Simulation summary

## YMoN3 (P2_1/m), (010) surface, 7.3-Å-thick slab
PBEsol results
ionization potential (IP): 4.2 eV

## YScCS (R3m), (11-20) surface, 8.9 Å film
r²SCAN+D3(BJ)-ATM results
ionization potential (IP): 3.3 eV

## Rb3NiO2, (100) film, ~9 Å thick, outermost Rb replaced by Cs
HISS results
ionization potential (IP): 2.7 eV

## HgZn2Te3 (I-4m2), (100) surface, 6.6-Å-thick slab
PBEsol results
ionization potential (IP): 5.0 eV

## SrTeO4 (strontium tellurate), (100) film, thickness: approx. 8 Å
PBEsol results
ionization potential (IP): 6.5 eV

## Hf4ZrS8Te2 (C2/m), sheet, layer number N = 1
rVV10 results
ionization potential (IP): 5.2 eV

## SrZnO2 (strontium zincate) (Pnma), (100) surface, 11.6-Å-thick slab
HSE03 results
ionization potential (IP): 5.8 eV

## ZrPd2O6 (P-31m), (11-20) surface, 7.6-Å-thick slab
HSE06 results
ionization potential (IP): 7.6 eV

## RbCuO2 (Cmcm), (100) surface, 12.1-Å-thick slab
r2SCAN results
ionization potential (IP): 3.7 eV

## CdHgSSe (Pmn2_1), (100) surface, 10.6-Å-thick slab
r2SCAN results
ionization potential (IP): 5.9 eV

## CsRbLa2O4 (P-6m2), (11-20) surface, 3.7-Å-thick slab
HSE06 results
ionization potential (IP): 3.8 eV

## Pb2HgS3 (C2/m), (100) surface, 12.0-Å-thick slab
LAK results
ionization potential (IP): 4.7 eV

## RbNaMgO2 (C2/c), (001) surface, 9.3-Å-thick slab
HLE16 results
ionization potential (IP): 4.0 eV

## RbPtO6I (P312), (11-20) surface, 5.2-Å-thick slab
r2SCAN results
ionization potential (IP): 6.2 eV

## RbAuC2 (P4/mmm), (110) surface, 12.6-Å-thick slab
mBEEF results
ionization potential (IP): 5.0 eV

## MgSc2SnO6, (10-10) film, about 9 Å thick (on the ordered crystal's own axes), with Al for the outermost Sc
r2SCAN results
ionization potential (IP): 6.1 eV

## Ga3NAsSb (Cm), (010) surface, 5.7-Å-thick slab
PBEsol results
ionization potential (IP): 5.0 eV

## Al6TeSe5, sheet
HSE06@PBE results
ionization potential (IP): 5.6 eV

## Sb2Te5 (C2/m), sheet, 2-layer
MS-PBEl results
ionization potential (IP): 5.0 eV

## Sr2CuGaO3S (P4/nmm), (100) surface, 9.6-Å-thick slab
HSE12 results
ionization potential (IP): 3.8 eV

## AlGeTe3 (P-31m), sheet, layer number N = 1
vdW-DF-cx results
ionization potential (IP): 5.4 eV

## Pb3Zn2S2Te3 (Cm), (010) surface, 8.2-Å-thick slab
HSE06 results
ionization potential (IP): 5.3 eV

## MgZnS2 (Pnma), (010) surface, 5.5 Å film
HISS results
ionization potential (IP): 6.6 eV

## In3Ga2As2Sb3 (I-4m2), (100) surface, 4.4-Å-thick slab
SOGGA results
ionization potential (IP): 4.6 eV

## CsGeBiBr6 (P312), (11-20) surface, 3.6-Å-thick slab
HSE12s results
ionization potential (IP): 6.7 eV

## alpha-uranyl oxide (P-3m1), (10-10) surface, 19.5-Å-thick slab
PBEsol results
ionization potential (IP): 7.4 eV

## InTaO4 (indium orthotantalate) (Cmmm), (100) surface, 16.9-Å-thick slab
PBEsol results
ionization potential (IP): 6.8 eV

## stishovite (silicon(IV) oxide) (P4_2/mnm), (001) surface, 9.4-Å-thick slab
HSE06 results
ionization potential (IP): 7.9 eV
experiment: SiO2 (amorphous): ionisation energy 9.4 eV

## ordered Mg0.5Cd0.5Te (Pmn2_1), (100) surface, 11.4-Å-thick slab
MS2 results
ionization potential (IP): 5.8 eV

## MnRhCl6 (C2), sheet, 1 layer
r²SCAN+rVV10 results
ionization potential (IP): 6.8 eV

## Li2SnF6 (lithium hexafluorostannate) (P4_2/mnm), (001) surface, 13.8-Å-thick slab
LDA results
ionization potential (IP): 8.7 eV

## ordered CaS0.8Se0.2 (C2/m), (010) surface, 4.0-Å-thick slab
r2SCAN results
ionization potential (IP): 5.1 eV